First-principles data

formula, space group, theory, remark, result
C11b tungsten disilicide(110) surface, -, RPBE, "on (110), next to W", dissociation barrier of adsorbed H2 (RPBE) 0.08 eV; transition-state energy ETS for dissociative adsorption of H2 with the RPBE functional -0.40 eV; RPBE energy of H2 fragments coadsorbed on neighboring sites -0.44 eV
La3AlSe6, Cmc21, "derived from HSE06, and from the study of doping limits (r2SCAN, against HSE06's band edges)", -, Fermi energy range ΔEF between the two doping limits 2.38 eV
ZrMnSb, P4/nmm, DFT-r2SCAN, -, volume 20.0 Å³ per atom
Ba3InN, C2/m, r2SCAN+rVV10, -, volume 35.2 Å³ per atom
Ga4Se3S, P63mc, HSE06+D3, -, net magnetic moment μ 0.00 Bohr magnetons per atom
Ba7PbNb16O48, Fmm2, r2SCANh, -, formation energy per atom -3.04 eV atom⁻¹
CaS3O10, P21/c, DFT-r2SCAN, -, equilibrium crystal shape (ECS) elongation 1.06; degree of flatness of the equilibrium particle shape 1.51; relative area of the most exposed facet family in the Wulff construction 37 %; Wulff-averaged surface energy 0.22 J/m2; 5 nm particle formation energy -1.682 eV atom⁻¹; particle sphericity from the Wulff construction 0.822
Mg7In2, P-31m, DFT-r2SCAN, -, crystal density 3.24 g/cc; decomposition energy (negative if stable) 51 meV per atom; cohesion energy 1.91 eV atom⁻¹; Fermi-level density of states 0.33 per eV per atom